Computed values

We ran DFT (PBEsol) on PtVSe₄ (space group P2/m, monoclinic) (at 6 GPa) and found that its unit-cell edge length a is 5.124 Å, its lattice constant b is 3.493 Å, its lattice parameter c is 6.173 Å, its mass density is 8.446 g/cc, its avg. NN distance rNN is 2.465 Å and its mean distance between the selenium site and the 3 closest atoms is 2.480 Å.
When BaPbZr2O6 (space group Pmm2) (-0.8% uniaxial strain along [001]) is calculated with DFT (PBEsol), the unit-cell edge length a is 4.175 Å, the lattice constant b is 8.343 Å, the lattice parameter c is 4.168 Å, the mass density is 7.125 g/cc, the avg. NN distance rNN is 2.181 Å and the shortest Zr nearest-neighbour distance is 2.011 Å.
When unstrained GaAgSe2 (chalcopyrite, I-42d) is measured, a = 5.985, c = 10.9 Å (298 K) and the density is 5.7 g/cm³ (298 K). When chalcopyrite GaAgSe₂ (+3% biaxial strain in the (001) plane) is calculated with DFT (PBEsol), the unit-cell edge length a is 6.102 Å, the lattice parameter c is 10.64 Å, the mass density is 5.625 g/cc, the avg. NN distance rNN is 2.491 Å, the shortest Ag nearest-neighbour distance is 2.631 Å and the maximum first-shell bond length around silver is 2.631 Å.
We ran DFT (PBE) on NbTaO₅ (space group Pm, monoclinic) (-1% biaxial strain in the (010) plane) and found that its unit-cell edge length a is 3.828 Å, its lattice constant b is 3.888 Å, its lattice parameter c is 6.771 Å, its mass density is 6.061 g/cc, its avg. NN distance rNN is 1.928 Å and its shortest Nb nearest-neighbour distance is 1.866 Å.
When WZrSi (space group Ima2, orthorhombic) is calculated with DFT (PBEsol), the unit-cell edge length a is 5.101 Å, the lattice constant b is 6.236 Å, the lattice parameter c is 6.145 Å, the mass density is 10.30 g/cc and the avg. NN distance rNN is 2.608 Å.
When ordered NiGe₀.₂₅Si₀.₇₅ (space group Pm, monoclinic) (-1% uniaxial strain along [010]) is calculated with DFT (PBEsol), the unit-cell edge length a is 5.160 Å, the lattice constant b is 3.360 Å, the lattice parameter c is 5.590 Å, the mass density is 6.712 g/cc, the avg. NN distance rNN is 2.277 Å and the shortest Ge nearest-neighbour distance is 2.322 Å.
In the lab, GeTe (Fm-3m) shows a = 6 Å (cubic rock-salt) and a density of 6.16 g/cm³ (cubic, 298 K). We ran DFT (PBEsol) on rock-salt GeTe and found that its unit-cell edge length a is 5.893 Å, its mass density is 6.500 g/cc and its avg. NN distance rNN is 2.946 Å.
We ran PBE+D3(BJ) on ordered MoSe₁.₂₅Te₀.₇₅ (space group Pm, monoclinic) (-1.5% biaxial strain in the (001) plane) and found that its unit-cell edge length a is 5.721 Å, its lattice constant b is 3.310 Å, its lattice parameter c is 13.32 Å, its mass density is 7.646 g/cc, its avg. NN distance rNN is 2.566 Å and its shortest Mo nearest-neighbour distance is 2.517 Å.
When CdGeNAs (space group P3m1, trigonal) is calculated with DFT (PBE), the unit-cell edge length a is 3.801 Å, the lattice parameter c is 6.420 Å, the mass density is 5.663 g/cc and the avg. NN distance rNN is 2.115 Å.
We ran DFT (PBEsol) on Cd₃Pd₃Sb₂ (space group Pm, monoclinic) (+3% biaxial strain in the (010) plane) and found that its unit-cell edge length a is 5.585 Å, its lattice constant b is 4.301 Å, its lattice parameter c is 6.789 Å, its mass density is 9.534 g/cc, its avg. NN distance rNN is 2.737 Å and its shortest Sb nearest-neighbour distance is 2.660 Å.
When Al₂NiNb (space group I-4m2, tetragonal) is calculated with DFT (PBEsol), the unit-cell edge length a is 3.773 Å, the lattice parameter c is 8.091 Å, the mass density is 5.926 g/cc and the avg. NN distance rNN is 2.668 Å.
When VTaO₅ (space group I4mm, tetragonal) (at 8 GPa) is calculated with DFT (PBE), the unit-cell edge length a is 5.087 Å, the lattice parameter c is 8.818 Å, the mass density is 4.540 g/cc, the avg. NN distance rNN is 1.777 Å, the shortest Ta nearest-neighbour distance is 1.846 Å and the maximum first-shell bond length around tantalum is 1.907 Å.
When WNbO₄ (space group Cmmm, orthorhombic) (+1.5% uniaxial strain along [100]) is calculated with DFT (PBEsol), the unit-cell edge length a is 7.087 Å, the lattice constant b is 7.047 Å, the lattice parameter c is 2.749 Å, the mass density is 8.242 g/cc, the avg. NN distance rNN is 2.001 Å and the shortest W nearest-neighbour distance is 1.978 Å.
In experiments on TiN (face-centred cubic, Fm-3m) at ambient pressure, the density is 5.43 g/cm³. In experiments on TiN (rock-salt, Fm-3m) at ambient pressure, a = 4.25 Å (annealed at 1700 C). We ran DFT (PBE) on TiN (at 10 GPa) and found that its unit-cell edge length a is 4.202 Å, its mass density is 5.540 g/cc, its avg. NN distance rNN is 2.101 Å and its mean distance between the titanium site and the 6 closest atoms is 2.101 Å.
We ran DFT (PBE) on Pb₂ScSbO₆ (space group Imm2, orthorhombic) (-2.4% biaxial strain in the (100) plane) and found that its unit-cell edge length a is 5.868 Å, its lattice constant b is 7.990 Å, its lattice parameter c is 5.748 Å, its mass density is 8.344 g/cc, its avg. NN distance rNN is 2.092 Å and its shortest Sb nearest-neighbour distance is 1.967 Å.
When AuAlO2 (space group P4/mmm) is calculated with PBE+D3(BJ), the unit-cell edge length a is 3.611 Å, the lattice parameter c is 3.862 Å, the mass density is 8.439 g/cc and the avg. NN distance rNN is 2.015 Å.